First-principles data

HISS+SOC run on SnZrO4(100) surface (space group I-4m2), 7.9 Å thick finished: electron affinity χ = 3.35 eV
PBEsol run on Au4VHf(101) surface (space group P4/mmm), 6.4 Å thick finished: surface energy per unit area = 1.83 J m⁻²
r²SCAN run on ordered Cs0.5Na0.5PbBr3 (space group R3), neutral sodium vacancy (V_Na), 40-atom supercell, referenced to the pure elements finished: E_form = 3.92 eV
HSEsol run on AuInTe2 (space group I-42m), (001) surface, 13.8 Å film finished: ionization potential = 6.07 eV
HSE03 run on Ag2RhMg3 (space group P-3m1) finished: N(E) within ~0.4 eV of E_F = 0.274 states/eV per atom
HSE06 run on NaCsTe(100) surface (space group P4/nmm), 13.1 Å thick finished: mean NN distance = 3.298 Å, film thickness measured between the outermost atomic centers = 10.60 Å, minimum interatomic distance = 2.980 Å
DD-r2SCANH run on tin disulfide (space group I-42d) finished: calculated largest gap near E_F = 3.549 eV, calculated gap between the highest occupied and lowest unoccupied levels = 3.549 eV [measured: SnS2 (CdI2 type, P-3m1): band gap = 2.22 eV (single crystal, 300 K, indirect, allowed transitions, optical absorption)]
HSE06 run on AlRh6V (space group P4/mmm), nickel dopant on a rhodium site (Ni_Rh) (site 2 of 2), substituted fraction x = 1/24 finished: substitutional energy = 0.46 eV
PET-OMat-S (machine-learned potential) run on Ca2N2I (space group C2/c) finished: wavenumber of the lowest-lying optical phonon at the Brillouin zone centre (negative if imaginary) = 64.98 cm-1
PBEsol run on MgLaNiAl, (110) film, about 8 Å thick (on the ordered crystal's own axes), with Tl for the outermost Al finished: mean NN distance = 2.529 Å, vertical distance between the top and bottom atoms = 7.022 Å, distance from a substituted site to the nearest host atom in the film = 2.628 Å
vdW-DF-cx run on Pd2AuSn4 (space group R-3m), (10-11) surface, 7.5 Å film finished: N(E) within ~0.2 eV of E_F = 0.387 states/eV per atom
r2SCAN-L run on GaCd2LiSe4 (space group I-42m) finished: formation energy from the elements = -0.86 eV per atom